First-principles data

- CdPb3SSe3 (Imm2), (001) in-plane biaxial strain of +0.5%: rVV10 strain-induced change in total energy 0.543 meV per atom, mean biaxial stress (tension positive) 0.614 GPa
- Nb3Pd (Pm-3n): LDA electronic DOS in a window of about ±0.4 eV centered on the Fermi energy 1.091 states/eV per atom